First-principles data

[DFT-r2SCAN] monoclinic TiCu5Au4 (space group No. 12): formation enthalpy = -0.13 eV atom⁻¹
[DFT-r2SCAN] monoclinic Ag2Cu2TeO6(010) surface (space group No. 12), slab thickness = 13.2 Å (remark: not the ground state): ionization energy = 5.22 eV
[DFT-r2SCAN] monoclinic Sc5NO5 (space group No. 12), neutral scandium vacancy (site 1 of 3), simulation box of 33 atoms: density of states within about 0.4 eV of the Fermi energy = 0.202 states/eV per atom
[optB88-vdW] cubic Ir4Cu3O12 (space group No. 204): density of states within about 0.4 eV of the Fermi energy = 0.786 states/eV per atom
[WC] orthorhombic AgNi2GaF8(010) surface (space group No. 65), slab thickness = 10.1 Å: electron affinity = 5.60 eV
[DFT-PBEsol] monoclinic HgZn2Te3(010) surface (space group No. 9), slab thickness = 19.8 Å: E_surf = 0.26 J/m2
[DFT-r2SCAN] rhombohedral SnSb2Te4 (space group No. 166), molybdenum-on-tin substitution, 1/4 substitution (remark: doubtful: the moment doesn't fit the electron count, so bands are partly filled on this k-mesh): cell spin magnetic moment = 3.481 μ_B, maximum spin magnetic moment on a single atom = 2.449 μ_B
[AM05] monoclinic NbWAl6(010) surface (space group No. 12), slab thickness = 5.8 Å: vacuum work function = 4.07 eV
[HISS+SOC] Ba3Lu2O6 (space group I4/mmm), (101) surface, 8.4 Å film: ionization energy = 5.45 eV
[DFT-HSE06] rhombohedral TiSiC2(11-20) surface (space group No. 160), slab thickness = 6.3 Å (remark: doubtful: the cells may differ in a second way, such as a distortion that only some of them made, so their differences needn't come from the stated change): computed smallest valence-to-conduction band gap at the same k-point = 1.217 eV
[DFT-PBEsol] rhombohedral LiTl2TiCl6 (space group No. 148): density of states within about 0.4 eV of the Fermi energy = 0.398 states/eV per atom, spin polarization near the Fermi level = 97.79 %, maximum spin magnetic moment on a single atom = 0.830 μ_B
[HSE03] V8Cr (space group I4/mmm), (100) surface, 8.8 Å film: computed E_gap = 0.00 eV
[r2SCAN+D3(BJ)-ATM+SOC] InAl5N3As3 (space group Cm), Se substituting for As (site 2 of 3), 1 in 9 (remark: doubtful: it includes the strain energy of another functional's geometry): substitution energy = -0.38 eV
[DFT-r2SCAN] monoclinic NiPt3Si4 (space group No. 6): bulk elastic modulus = 188 GPa
[DFT-r2SCAN] triclinic CrFe8Ga3 (space group No. 1), distant pair (remark: doubtful): density of states within about 0.4 eV of the Fermi energy = 0.607 states/eV per atom, spin polarization near the Fermi level = -25.21 %, cell spin magnetic moment = 32.06 μ_B, maximum spin magnetic moment on a single atom = 2.878 μ_B
[DFT-PBEsol] trigonal LaYZn2In2(11-20) surface (space group No. 164), slab thickness = 7.0 Å: vacuum work function = 3.83 eV
[DFT (LDA)] monoclinic PdV2S2Se4 (space group No. 12), two-dimensional (2D) nanosheet, 1 layer thick: vacuum work function = 5.69 eV
[DFT-r2SCAN] tetragonal ordered Mg0.8Zn0.2In(110) surface (space group No. 123), slab thickness = 6.7 Å: E_surf = 0.63 J/m2
[DFT-r2SCAN] tetragonal WMoGeSi3 (space group No. 123), neutral silicon vacancy (next to 1 Mo, 5 Si and 4 W), simulation box of 48 atoms: average outward displacement of the defect's nearest neighbors = -0.023 Å, largest displacement magnitude among host-lattice atoms = 0.135 Å
[PET-MAD-S 1.6 (machine-learned potential)] orthorhombic ordered InP0.2As0.8(100) surface (space group No. 44), slab thickness = 8.5 Å: E_surf = 0.59 J/m2
[HISS] Mg3HfAu4 (space group P4/mmm), (110) surface, 11.4 Å film: vacuum work function = 4.15 eV
[DFT (LDA)] tetragonal RhZn8(110) surface (space group No. 139), slab thickness = 11.5 Å: vacuum work function = 4.60 eV
[DFT (LDA)] altaite (lead telluride), (110) facet, slab thickness = 11.4 Å: computed E_gap = 0.26 eV [measured: bulk PbTe (rock-salt, Fm-3m): band gap = 0.3 eV]
[DFT-PBEsol] monoclinic Hg2Zn5Te7 (space group No. 8): bulk elastic modulus = 47 GPa